| Formula | System | Functional | Remark | Hafnium 4f7/2 core-electron binding energy shift (ΔCEBE) from the same level in the substrate [eV] |
|---|---|---|---|---|
| hydroxylated monoclinic HfO<sub>2</sub> (-111) facet with 2.3 terminal OH and 2.3 μ-OH groups per nm² | surface Hf atom (bonded to 6 O, and to P of the adsorbate; 1.8 Å below the adsorbate-free surface's top heavy atom) beside intact adsorbed PH3, adsorbed at a surface density of 0.76 × 10¹⁴ per cm² | HSE06 ΔSCF on r2SCAN+rVV10 geometries | its lab check passed, but had no case like this; less sure for a transition metal in a compound | 0.09 |